ScZrP (Pnma); DFT-r2SCAN (remark: the magnetic order is undecided); maximum local moment m_max 0.07 Bohr magnetons; saturation magnetization 0.03 T; magnitude of the spin polarisation P at the Fermi energy 30 %; FM stabilisation energy against the most favourable competing order 0.0 meV per magnetic atom
AgMg₂AlSe₄ (I4̄2m); DFT-r2SCAN; formation energy -1.1 eV per atom